Simulation summary

* intermetallic NiCu (I4_1/amd, no. 141), (001) surface, 15.7 Å thick layer: AM05 electron work function 4.7 eV
* B19 AuTi martensite, (100) surface, 9.2 Å thick layer: HSE06 hybrid DFT electron work function 4.3 eV
* intermetallic Mg4NiCu2 (R-3m, no. 166), (0001) surface, 7.0 Å thick layer: r2SCAN meta-GGA electron work function 3.3 eV
* AgCu4 (P4/nmm), (100) surface, 10.8 Å film: HSE12s electron work function 4.2 eV
* intermetallic Ti3Ni5 (P4/mmm, no. 123), (110) surface, 10.8 Å thick layer: HSE06 hybrid DFT electron work function 4.1 eV
* VPd2NiGe2 (P-4m2), (001) surface, 6.6 Å film: r2SCAN meta-GGA electron work function 4.7 eV
* Nb2WS5Se (Cm), sheet, 1 layer: r2SCAN meta-GGA (remark: doubtful) electron work function 6.1 eV
* Fe5Pd7 (C2/m), (100) surface, 13.2 Å film: r2SCAN meta-GGA electron work function 4.3 eV
* AuSnAs (gold tin arsenide), slab cut parallel to the (11-20) plane, slab thickness of about 8 Å, surface indexed in the ordered cell: HSE06 hybrid DFT electron work function 4.6 eV
* intermetallic SrPd2In (P6_3/mmc, no. 194), (10-10) surface, 11.9 Å thick layer: MS1 electron work function 3.3 eV
* ZrAu2, (100) film, about 7 Å thick: HSE12s electron work function 4.0 eV
* intermetallic Mg6AuZn (I4/mmm, no. 139), (100) surface, 6.8 Å thick layer: vdW-DF-C09 electron work function 3.3 eV
* Ra2PdO3 (radium palladium oxide) (Immm, no. 71), (001) surface, 6.7 Å thick layer: DFT (PBEsol) electron work function 2.1 eV
* InSnSb (indium tin antimonide) (P3m1, no. 156), (11-20) surface, 10.7 Å thick layer: DFT-LDA electron work function 4.4 eV
* MoNi2 (Cmcm), (001) surface, 4.2 Å film: r2SCAN meta-GGA electron work function 4.8 eV
* NbIr2Cu (I4/mmm), (100) surface, 5.9 Å film: DFT (PBEsol) electron work function 4.8 eV
* BaMgSnAs2 (barium magnesium tin arsenide) (Cmc2_1, no. 36), (100) surface, 6.8 Å thick layer: HSE06 hybrid DFT (remark: doubtful) electron work function 3.5 eV
* CuTiGe (Pnma), (010) surface, 5.7 Å film: DFT-LDA electron work function 4.6 eV
* Ni4Zn (I4/m), (110) surface, 11.7 Å film: vdW-DF2 electron work function 4.4 eV
* intermetallic Zr2ZnAl (I4/mmm, no. 139), (100) surface, 8.6 Å thick layer: r2SCAN meta-GGA electron work function 3.8 eV
* Mn2Rh3Ge (manganese rhodium germanide) (P-3m1, no. 164), (11-20) surface, 4.2 Å thick layer: HSE06 hybrid DFT electron work function 4.5 eV
* intermetallic WFe3 (Pm-3m, no. 221), (111) surface, 6.2 Å thick layer: DFT (PBEsol) electron work function 5.3 eV
* fluorite-type Ga2Au, (111) surface, 10.5 Å thick layer: r2SCAN meta-GGA electron work function 4.4 eV
* intermetallic NbW2Mo, slab cut parallel to the (010) plane, roughly 9 angstroms thick, using the ordered phase's crystallographic axes, outermost molybdenum atoms replaced by cobalt: r2SCAN meta-GGA electron work function 4.4 eV